Calculated properties

PW6B95-D3(BJ)//ωB97X-D3(BJ) gives the gas-phase ligand exchange Pt(CH2CHCH2)2 + SiCl(CH3)3 → Pt(CH2CHCH2)Cl + Si(CH2CHCH2)(CH3)3 (remark: not checked against measurements; a run didn't converge; part of the path wasn't followed, so the barrier may be higher) a ΔH_TS (298 K, singlet, step 1 of 2, vs. separated reactants) of 90.5 kJ/mol.
harmonic transition-state theory on RPBE//rev-vdW-DF2 gives the reaction Co(tmeda)Cl2* → CoCl2* + tmeda* on Si-terminated CoSi2(111) precovered with 6.1 I per nm² (1.49 nm² cell, tmeda: tetramethylethylenediamine) (remark: an adsorbed state may be short-lived; the layer rearranges into a higher form than its reference, and a lower one may exist; the search may have missed a lower arrangement of the layer; getting through the layer probably has a higher barrier; may be too fast, as any rise to the separated fragments isn't counted; the reactant is unbound in this method, so this means little) a base-10 logarithm of the forward reaction rate constant in s⁻¹ at 200 °C of -3.2, a base-10 logarithm of the forward reaction rate constant in s⁻¹ at 300 °C of -0.3 and a base-10 logarithm of the forward reaction rate constant in s⁻¹ at 400 °C of 1.8.
DFT-PBEsol predicts that wurtzite AlN with Sr on 12.5% of the cation sites and Zr on 12.5% of the cation sites (stress-free, one quasi-random Al36Sr6Zr6N48 cell, uniform polarization reversal through the layered hexagonal structure) (remark: not checked against measurements) has a polarization switching barrier of 168.3 meV per formula unit, an energy of the switched state relative to the initial state, with the dopant sites unchanged of -13.5 meV per formula unit and a ferroelectric polarization P_s along c, half of the total reversal 2P_s of 116.8 μC/cm².
HSE06 ΔSCF on r2SCAN+rVV10 geometries gives a surface Zn atom (bonded to 4 O; 1.3 Å below the adsorbate-free surface's top heavy atom) beside the adsorbed product of the step O-H* + Sn(OMe)4 → O-Sn(OMe)3* + MeOH on hydroxylated wurtzite ZnO(0001) with a bridging OH density of 5.6 × 10¹⁴ cm⁻² (coverage 0.92 per nm²) (remark: its lab check passed, but had no case like this; the slab has an unscreened polarization field; the slab's own field lowers the top's lines by roughly 0.2 eV against the substrate's; its calibration, in a metal, may not carry over; the product may have lower forms) a Zn 2p3/2 core ionization energy (relative to the vacuum level of the surface with no adsorbate, calibrated using one experimental peak) of 1024.84 eV.
LAK with a full core hole on r2SCAN geometries predicts that an O atom (neighbours In at 2.06 Å (which has 5 O), In at 2.12 Å (6 O), In at 2.35 Å (6 O)) in In2O3 in the amorphous phase (defect-free, quenched sample 5, 1 eV broadening, energy scale calibrated to ZnO's measured peak) (remark: not checked against measurements; a learned potential made the glass) has an O K-edge absorption cross section at the 1st of 3 peaks of 0.77 Mb, a cross section at the 2nd of 3 maxima in the O K-edge NEXAFS of 0.59 Mb and a photoabsorption cross-section σ at the 3rd of 3 O K-edge peaks of 0.75 Mb.
DFT-r2SCAN predicts that the (B_Ga–In_Ga) defect complex in gallium nitride (charge +1, C1 symmetry, local vibrational mode: the 7th highest of 9, in a phonon gap) (remark: its lab check passed, but had no case like this) has a harmonic vibrational frequency shift on substituting ¹⁰B for the defect's ¹¹B of 5.8 cm-1.
r2SCAN+rVV10 predicts that the reaction O-H* + O-Zr(NEtMe)3* → (O)2Zr(NEtMe)2* + HNEtMe (later ligand exchange; following O-H* + Zr(NEtMe)4 → O-Zr(NEtMe)3* + HNEtMe; the grafted Zr is bonded to one O and one OH of the surface) on amorphous InGaZnO4 surface bearing 6.9 OH groups per nm² (1.16 nm² cell) (remark: this method missed its lab check on barriers; a higher saddle may lie on the way; may be largely strain; one patch of a glass that a learned potential made; other bonds change too; the forward barrier counts from a state in which a bond has already changed; the saddle covers only a later part of the step; the saddle covers only part of the step; the saddle may be that of another motion) has an E_b,rev referenced to the adsorbed products of 0.87 eV.
DFT-HSE06 gives the (Sr_Hf–Ta_Hf) defect complex in ferroelectric orthorhombic hafnium oxide (charge -2, spin 1/2, about C1 symmetry, nucleus: Hf with 7 O at 1.95 to 2.28 Å, 3.96 Å from the atom with the most spin) (remark: hardly checked against measurements for such a metal; the electron may be partly the host's own; the isotropic part lacks core polarization) a principal component of A(¹⁷⁷Hf) with the smallest absolute value of 5.97 MHz, a hafnium-177 hyperfine interaction tensor eigenvalue with the middle absolute value of 6.09 MHz and a ¹⁷⁷Hf HFC principal value A_ii (greatest in magnitude) of 7.52 MHz.
rev-vdW-DF2 gives the reaction Al(N(CH3)2)* → Al* + N(CH3)2* on Al-terminated D023-ZrAl3(110) (remark: this method puts whole depositions too far uphill) a reaction energy for separately adsorbed reactants and products of -0.59 eV.
HSE06 ΔSCF on r2SCAN geometries predicts that a metal with a share of the trapped electrons at an O vacancy holding one H (charge -1; with two electrons trapped on metals) in non-crystalline In–Ga–Zn oxide with [In]:[Ga]:[Zn] = 1:1:4 (remark: not checked against measurements; a learned potential made the glass; without the cell's charged background, about 0.2 eV higher per unit of positive charge; most sites may ionize in a larger cell; some sites include a lasting rearrangement of the glass; most sites are probably less stable than at charge +1) has a Zn 2p BE shift vs. the defect-free film's Zn mean (lowest of 14 Zn sites) of -0.42 eV, a highest Zn 2p core-level shift among 14 Zn sites, relative to the mean Zn 2p binding energy of the defect-free film of 0.33 eV and a site-averaged Zn 2p CLS in 3-fold oxygen coordination (9 sites, site BE minus mean Zn BE in the defect-free film) of -0.07 eV.
DFT-HSE06 predicts that the (Na_Mg–Na_Mg) defect complex in magnesium oxide (in its lowest form at each charge) (remark: not checked against measurements) has a relaxation volume of the defect with charge 0 of 11.7 Å^3.
ωB97X-D3(BJ) gives gaseous GaCl2(hmds)⁺ (doublet, cation of: (bis(trimethylsilyl)amido)dichlorogallium) a ZPVE of 6.322 eV.
ωB97M-V without VV10//ωB97X-D3(BJ) predicts that gaseous Fe(CO)3(thf) (name: tricarbonyl(tetrahydrofuran)iron) (remark: not checked against measurements) has a static electronic polarizability (α_xx + α_yy + α_zz)/3 of 19.3 Å^3.
harmonic transition-state theory on r2SCAN+rVV10//rev-vdW-DF2 predicts that the reaction Rh(EtCp)(cod)* → Rh(cyclo[CCH2CH2CHCHCH2CH2CH])(EtCp)* + H* on Rh(211) precovered with 7.9 NH per nm² (1.78 nm² cell, cod: 1,5-cyclooctadiene) (remark: the same calculation in rev-vdW-DF2 missed its lab check on clean surfaces' barriers; the slab's lower magnetic state isn't used; may be too fast, as any rise to the separated fragments isn't counted) has a base-10 logarithm of the forward reaction rate constant in s⁻¹ at 200 °C of 7.9, a base-10 logarithm of the forward reaction rate constant in s⁻¹ at 300 °C of 8.7 and a base-10 logarithm of the forward reaction rate constant in s⁻¹ at 400 °C of 9.3.
LAK on r2SCAN geometries gives a Ga atom (bonded to 4 O; 2.63 Å from the defect) at interstitial H (charge -1; as a hydroxyl; nearest metals Ga at 2.4 Å, Ga at 2.5 Å, Ga at 2.6 Å, Ga at 3.1 Å and Ga at 3.2 Å) in Ga-Zn-O in the amorphous phase (Ga:Zn at. ratio 5:1) (remark: such values missed their lab check; a learned potential made the glass; metals trap two of the electrons; includes a lasting rearrangement of the glass) a nuclear quadrupole coupling constant C_Q of ⁷¹Ga of 18.4 MHz.
RPBE gives C segregated at the Σ5 (310)[001] symmetric tilt grain boundary in fcc Au (one solute atom per 0.54 nm²) (remark: only its sign in r2SCAN was checked against measurements; may depend strongly on the coverage) a Rice-Wang strengthening energy per solute atom (positive = strengthening, negative = embrittling), solute in its most stable site on either fracture surface of -0.31 eV.